DFT results

When Zr<sub>2</sub>Cd<sub>3</sub> (No. 139) is calculated with GGA-PBEsol, the formation energy per atom is -0.12 eV atom⁻¹.
We ran RPBE on Ni<sub>3</sub>CuAl<sub>6</sub> (No. 156) (slab: large) and found that its E<sub>ads</sub>(H) from RPBE is -0.29 eV, its E<sub>ads</sub>(N) from RPBE is -0.03 eV and its DFT-RPBE ΔΔE_ads(H − N) is -0.26 eV.
We ran r2SCAN+rVV10 on an Os<sub>2</sub>VGe(110) slab (No. 225) and found that its E<sub>surf</sub> is 2.38 J/m².
When MgZnSnIrSbO<sub>8</sub> (No. 4) is calculated with HSE, the formation energy per atom is -1.55 eV atom⁻¹.
When an Y<sub>2</sub>Zn(100) slab (No. 62) is calculated with r²SCAN, the E<sub>surf</sub> is 1.25 J/m².
We ran r²SCAN on MoRu<sub>7</sub> (No. 187) and found that its G-modulus is 197 GPa and its tensile modulus is 493 GPa.
We ran r²SCAN on KZr<sub>14</sub>S<sub>12</sub> (No. 65) and found that its formation energy per atom is -1.59 eV atom⁻¹.
When a Ta<sub>33</sub>Zn<sub>7</sub>(001) slab (No. 11) is calculated with r²SCAN, the r²SCAN adsorption energy E<sub>ads</sub> of molecularly adsorbed H<sub>2</sub>O is -0.39 eV.
We ran r²SCAN on Ba<sub>4</sub>Nb<sub>14</sub>O<sub>23</sub> (No. 65) and found that its G-modulus is 98 GPa and its tensile modulus is 249 GPa.
When Cs<sub>2</sub>CrO<sub>4</sub> (No. 62) is calculated with r2SCANh, the computed lowest direct bandgap is 4.44 eV, the bandgap calculated with spin–orbit coupling (SOC) is 4.42 eV and the mass per unit volume is 4.27 g cm⁻³. When it is measured, the density is 4.237 g/cm³ (orthorhombic, 298 K).
When AgBiS<sub>2</sub> (No. 166) is calculated with r2SCAN+rVV10, the mass per unit volume is 7.04 g cm⁻³, the decomposition energy ΔE<sub>d</sub> (compound minus competing phases) is 60 meV atom⁻¹, the energy of cohesion is 3.24 eV atom⁻¹ and the DOS(E<sub>F</sub>) is 0.31 per eV per atom. In experiments on AgBiS2 (matildite, P-3m1), the density is 6.9 g/cm³ (specific gravity of mineral).
When SrCaCdF<sub>6</sub> (No. 174) is calculated with r²SCAN, the mass per unit volume is 5.14 g cm⁻³, the decomposition energy ΔE<sub>d</sub> (compound minus competing phases) is 52 meV atom⁻¹ and the energy of cohesion is 4.73 eV atom⁻¹.
We ran r²SCAN on a CoNi<sub>2</sub>CuGa<sub>6</sub>(11-20) slab (No. 156) (without spin polarization) and found that its work function Φ is 4.79 eV.
We ran r²SCAN on Sr<sub>3</sub>Rh<sub>2</sub> (No. 127) and found that its mass per unit volume is 5.42 g cm⁻³, its decomposition energy ΔE<sub>d</sub> (compound minus competing phases) is 118 meV atom⁻¹, its energy of cohesion is 3.35 eV atom⁻¹ and its DOS(E<sub>F</sub>) is 0.34 per eV per atom.
We ran HSE on delta-SrSiO<sub>3</sub> and found that its computed electronic band gap is 6.39 eV.
When Ba<sub>2</sub>Sc<sub>8</sub>Pd<sub>7</sub>Sb<sub>8</sub>S<sub>2</sub> (No. 115) is calculated with r²SCAN, the mean atomic volume is 23.3 A^3/atom.
We ran r2SCAN+rVV10 on Gd<sub>2</sub>Si<sub>2</sub>O<sub>7</sub> (No. 62) and found that its G-modulus is 62 GPa and its tensile modulus is 157 GPa.
When TeSe<sub>2</sub> (No. 61) is calculated with r2SCAN+rVV10, the magnetic moment is 0.00 Bohr magnetons per atom.
When Sr19O18(O2)2 (P4/mmm) is calculated with r²SCAN, the mean atomic volume is 16.8 A^3/atom.
We ran r2SCAN+rVV10 on Sr<sub>3</sub>Pb<sub>3</sub>Bi<sub>6</sub>Te<sub>16</sub> (No. 166) and found that its magnetic moment is 0.00 Bohr magnetons per atom.
We ran r2SCAN+U on MgV<sub>2</sub>O<sub>6</sub> (No. 15) and found that its bulk elastic modulus is 60 GPa.
We ran r²SCAN on AuIn<sub>3</sub>O<sub>6</sub> (No. 2) and found that its bulk elastic modulus is 171 GPa.
We ran r2SCAN+U on Mg<sub>6</sub>Cr<sub>5</sub>VO<sub>24</sub> (No. 11) and found that its mass per unit volume is 3.18 g cm⁻³ and its decomposition energy ΔE<sub>d</sub> (compound minus competing phases) is 43 meV atom⁻¹.
When Na<sub>6</sub>Hf<sub>6</sub>Ta<sub>15</sub>N<sub>28</sub> (No. 147) is calculated with r²SCAN, the formation energy per atom is -1.24 eV atom⁻¹.
We ran r2SCAN+rVV10 on a Ca<sub>3</sub>Cd<sub>7</sub>(OH)<sub>10</sub>Cl<sub>10</sub>(10-10) slab (No. 156) and found that its semilocal EA is 4.32 eV and its ionisation energy I at the semilocal level is 7.69 eV.
When a Sr<sub>4</sub>Zn<sub>3</sub>Si<sub>20</sub>(110) slab (No. 223) is calculated with r²SCAN, the E<sub>surf</sub> is 1.00 J/m².
We ran r2SCAN+rVV10 on K2La2Zn13 (R-3m) and found that its mass per unit volume is 5.77 g cm⁻³, its energy of cohesion is 2.06 eV atom⁻¹ and its DOS(E<sub>F</sub>) is 0.411 per eV per atom.
We ran r2SCAN+rVV10 on Mg7Hg7ZnTcSe8S8 (Pm) and found that its magnetic moment is 0.16 Bohr magnetons per atom.
We ran r²SCAN on Ti<sub>2</sub>FeRh (No. 225) and found that its max. atomic moment is 1.89 Bohr magnetons, its μ_0M_s is 0.17 T, its spin polarization ratio at the Fermi energy (absolute value) is 44 % and its energy of the lowest non-ferromagnetic order relative to the ferromagnetic state is 33 meV per magnetic atom.
We ran r²SCAN on Na<sub>2</sub>CdOsN<sub>4</sub> (No. 121) and found that its magnetic moment is 0.00 Bohr magnetons per atom.
When Mn5Si3B (Cmc21) is calculated with r²SCAN, the formation energy per atom is -0.20 eV atom⁻¹.
We ran r²SCAN on ZrMo<sub>3</sub>O<sub>8</sub> (No. 156) and found that its G-modulus is 107 GPa and its tensile modulus is 272 GPa.